Computed values

We ran r2SCAN meta-GGA on tetragonal Cu3Ge (space group I4/mmm, no. 139) and found that its states at the Fermi level per eV per atom of its element (Cu 3d) is 0.097, its states at the Fermi level per eV per atom of its element (Ge 4s) is 0.076 and its states at the Fermi level per eV per atom of its element (Ge 4p) is 0.46.